{"formula": "GaN", "sg": "P63mc", "case": "Ti on Ga's site at the threading mixed (a+c) dislocation, Burgers vector 1/3⟨11-23⟩, line along [0001], glide plane (1-100), lowest core structure found, one defect per 10.4 Å of line", "xc": "dielectric-dependent r2SCAN hybrid on r2SCAN geometries", "remark": "the same calculation in r2SCAN missed its lab check in Si; may not be converged with the cell's size", "defect–dislocation interaction energy at defect charge q = +1, with attraction counted as positive [eV]": 1.15}
{"formula": "gold", "sg": "Fm-3m", "case": "Au-site Fe impurity at the 60° dislocation (b = 1/2⟨110⟩), 1/2⟨110⟩(111) slip system, dislocation line along ⟨110⟩, one defect every 8.7 Å along the dislocation", "xc": "r2SCAN on PBEsol geometries", "remark": "this method missed its lab check in other metals", "defect–dislocation interaction energy, with attraction counted as positive [eV]": 0.06}
{"formula": "aluminium antimonide", "sg": "F-43m", "case": "magnesium on the aluminum sublattice at the Sb-core 30° Shockley partial dislocation, Burgers vector 1/6⟨112⟩, line along ⟨110⟩, glide plane (111), core structure: glide set, with its core atoms paired along the line, one defect per 17.5 Å of line", "xc": "HSE06 on r2SCAN geometries", "remark": "the same calculation in r2SCAN missed its lab check in Si; includes the potential of a charged line, which depends on the cell", "defect–dislocation interaction energy at defect charge q = -1, with attraction counted as positive [eV]": 0.47}
{"formula": "gallium(III) antimonide", "sg": "F-43m", "case": "boron on the gallium sublattice at the Sb-core 90° Shockley partial dislocation, Burgers vector 1/6⟨112⟩, line along ⟨110⟩, glide plane (111), core structure: glide set, with the double-period reconstruction, one defect per 17.3 Å of line", "xc": "DFT (r2SCAN)", "remark": "this method missed its lab check in Si", "defect–dislocation interaction energy at defect charge q = 0, with attraction counted as positive [eV]": 0.34}
{"formula": "titanium", "sg": "P6₃/mmc", "case": "Ta_Ti at the prismatic ⟨a⟩ edge dislocation, b = 1/3⟨11-20⟩, line direction [0001], slip plane (1-100), one defect per 9.2 Å of dislocation line", "xc": "DFT (PBEsol)", "remark": "the same calculation in r2SCAN missed its lab check in other metals", "defect–dislocation interaction energy, with attraction counted as positive [eV]": 0.20}
{"formula": "germanium", "sg": "Fd-3m", "case": "Mn substituting for Ge at the 30° Shockley partial, Burgers vector 1/6⟨112⟩, line along ⟨110⟩, glide plane (111), core structure: glide set, with its core atoms paired along the line, one defect per 16.1 Å of line", "xc": "dielectric-dependent r2SCAN hybrid on r2SCAN geometries", "remark": "the same calculation in r2SCAN missed its lab check in Si; an electronic state is unsure", "segregation energy from the bulk (charge state -2) to the dislocation core (charge state -1), Fermi level at mid-gap, sign chosen so that positive means attraction [eV]": 1.01}
{"formula": "gallium monoarsenide", "sg": "F-43m", "case": "substitutional B on the Ga site at the As core of the Lomer edge dislocation, Burgers vector 1/2⟨110⟩, line along ⟨110⟩, glide plane (001), core structure: 5/7 ring, one defect per 16.0 Å of line", "xc": "DFT (r2SCAN)", "remark": "this method missed its lab check in Si; the clean dislocation would itself be charged; the crystal between the cell's cores is strongly sheared", "defect–dislocation interaction energy at defect charge q = 0, with attraction counted as positive [eV]": 0.97}
{"formula": "carborundum", "sg": "F-43m", "case": "tin on the silicon sublattice at the C-core 90° Shockley partial dislocation, Burgers vector 1/6⟨112⟩, line along ⟨110⟩, glide plane (111), core structure: glide set, with the double-period reconstruction, one defect per 12.3 Å of line", "xc": "HSE06 on r2SCAN geometries", "remark": "the same calculation in r2SCAN missed its lab check in Si", "defect–dislocation interaction energy at defect charge q = 0, with attraction counted as positive [eV]": 1.00}
{"formula": "elemental silicon", "sg": "Fd-3m", "case": "interstitial Ca at the perfect 60° dislocation, Burgers vector 1/2⟨110⟩, line along ⟨110⟩, glide plane (111), core structure: glide set, with a 5/7 ring and its core atoms paired along the line, one defect per 15.4 Å of line", "xc": "HSE06 on r2SCAN geometries", "remark": "the same calculation in r2SCAN missed its lab check", "defect–dislocation interaction energy at defect charge q = +2, with attraction counted as positive [eV]": 2.83}
{"formula": "GaP", "sg": "F-43m", "case": "Mg on Ga's site at the Ga core of the 30° Shockley partial, Burgers vector 1/6⟨112⟩, line along ⟨110⟩, glide plane (111), core structure: glide set, with its core atoms paired along the line, one defect per 15.4 Å of line", "xc": "dielectric-dependent r2SCAN hybrid on r2SCAN geometries", "remark": "the same calculation in r2SCAN missed its lab check in Si; includes the potential of a charged line, which depends on the cell", "defect–dislocation interaction energy at defect charge q = -1, with attraction counted as positive [eV]": 0.24}
{"formula": "indium monophosphide", "sg": "F-43m", "case": "O substituting for P at the In core of the full 60° dislocation, Burgers vector 1/2⟨110⟩, line along ⟨110⟩, glide plane (111), core structure: glide set, with a 5/7 ring and a single period, one defect per 16.7 Å of line", "xc": "HSE06 on r2SCAN geometries", "remark": "the same calculation in r2SCAN missed its lab check in Si", "defect–dislocation interaction energy at defect charge q = 0, with attraction counted as positive [eV]": 1.13}
{"formula": "AlN", "sg": "P63mc", "case": "Ca on Al's site at the threading edge (a-type) dislocation, Burgers vector 1/3⟨11-20⟩, line along [0001], glide plane (1-100), core structure: 4 ring, one defect per 10.0 Å of line", "xc": "HSE06 on r2SCAN geometries", "remark": "the same calculation in r2SCAN missed its lab check in Si; the clean core has a lower form, which was corrected for", "segregation energy to the dislocation with EF at VBM + 0.5 eV, sign chosen so that positive means attraction [eV]": 3.68, "segregation energy to the dislocation with EF at VBM + 3.72 eV, sign chosen so that positive means attraction [eV]": 3.61}